* Mg3Al4Rh(HPO4)4(PO4)4·8H2O (space group P1), (010) surface: DFT (r2SCAN) surface energy γ 0.77 J m-2
* pyrochlore Hf$_{2}$Gd$_{2}$O$_{7}$, (211)-oriented surface: DFT (r2SCAN) surface energy γ 1.87 J m-2
* PbTi3O7 (space group P21/m), (011) surface: r²SCAN+rVV10 surface energy γ 0.89 J m-2
* hexagonal FeScGe (space group No. 189), (11$\bar{2}$1)-oriented surface: DFT (r2SCAN) surface energy γ 1.55 J m-2
* orthorhombic Nb$_{3}$GeC (space group No. 63), (131)-oriented surface: DFT (r2SCAN) surface energy γ 2.19 J m-2
* hexagonal ZnLaGe (space group No. 194), (10$\bar{1}$4)-oriented surface: DFT (r2SCAN) surface energy γ 0.99 J m-2
* tetragonal Hf$_{4}$Se (space group No. 122), (100)-oriented surface: DFT (r2SCAN) surface energy γ 1.92 J m-2
* orthorhombic Ni$_{3}$B (space group No. 62), (111)-oriented surface, spin-paired calculation: DFT (PBEsol) surface energy γ 2.72 J m-2
* KCu3S2 (space group C2/m), (310) surface: r²SCAN+rVV10 surface energy γ 0.55 J m-2
* tetragonal Ga$_{2}$CuTi (space group No. 123), (101)-oriented surface: DFT (r2SCAN) surface energy γ 1.76 J m-2
* tetragonal Ga$_{3}$NiGdGe (space group No. 139), (001)-oriented surface: DFT (r2SCAN) surface energy γ 1.10 J m-2
* tetragonal Mo$_{5}$GeB$_{2}$ (space group No. 140), (001)-oriented surface: DFT (r2SCAN) surface energy γ 2.41 J m-2
* MgB2O4 (space group P21/c), (110) surface: DFT (r2SCAN) surface energy γ 1.14 J m-2
* orthorhombic Rh$_{3}$Mg$_{2}$Si (space group No. 65), (110)-oriented surface: DFT (r2SCAN) surface energy γ 2.00 J m-2
* trigonal Sc$_{18}$MgY$_{8}$N$_{27}$ (space group No. 164), (02$\bar{2}$1)-oriented surface: DFT (r2SCAN) surface energy γ 1.49 J m-2
* trigonal K$_{2}$BaMgP$_{2}$O$_{8}$ (space group No. 164), (10$\bar{1}$2)-oriented surface: DFT (r2SCAN) surface energy γ 0.82 J m-2
* triclinic NbIn$_{7}$Se$_{20}$ (space group No. 1), (1$\bar{1}$0)-oriented surface: r²SCAN+rVV10 surface energy γ 0.15 J m-2
* rhombohedral HfSc$_{4}$N$_{4}$ (space group No. 166), (0001)-oriented surface: DFT (r2SCAN) surface energy γ 1.61 J m-2
* orthorhombic Ga$_{3}$Pt$_{2}$Ba (space group No. 63), (010)-oriented surface: DFT (r2SCAN) surface energy γ 0.89 J m-2
* Cu2GeSeS2 (space group Imm2), (112) surface: DFT (r2SCAN) surface energy γ 0.47 J m-2
* Sb2AsSe (space group Cm), (401) surface: r²SCAN+rVV10 surface energy γ 0.28 J m-2
* orthorhombic MoUC$_{2}$ (space group No. 62), (102)-oriented surface: DFT (PBEsol) surface energy γ 2.83 J m-2
* tetragonal Au$_{4}$Mn (space group No. 87), (121)-oriented surface: DFT (r2SCAN) surface energy γ 1.02 J m-2
* HfNb4Sb4 (space group I4/m), (120) surface: DFT (PBEsol) surface energy γ 1.23 J m-2
* orthorhombic PdBa$_{3}$Sb$_{2}$ (space group No. 62), (201)-oriented surface: r²SCAN+rVV10 (remark: may be polar) surface energy γ 0.67 J m-2
* CuCd3Zn12Se16 (space group I-43m), (211) surface: DFT (r2SCAN) surface energy γ 0.53 J m-2
* orthorhombic NiCu$_{2}$TeO$_{6}$ (space group No. 24), (101)-oriented surface: r²SCAN+U surface energy γ 1.12 J m-2
* trigonal TaTi$_{5}$C$_{3}$ (space group No. 164), (0001)-oriented surface: DFT (r2SCAN) surface energy γ 2.79 J m-2
* TiTeSe (space group P21/m), (001) surface: r²SCAN+rVV10 surface energy γ 0.17 J m-2
* monoclinic Mg$_{3}$Se$_{2}$S (space group No. 9), (101)-oriented surface: DFT (r2SCAN) surface energy γ 0.58 J m-2
* orthorhombic Y$_{3}$Ge$_{5}$ (space group No. 43), (133)-oriented surface: DFT (r2SCAN) surface energy γ 0.89 J m-2
* tetragonal CuZrSiAs (space group No. 129), (103)-oriented surface: DFT (r2SCAN) surface energy γ 1.49 J m-2